Calculated properties

Ba2MgOsO6 (Fm-3m) / r²SCAN / first-step gravimetric CO2 capacity: 21.3 %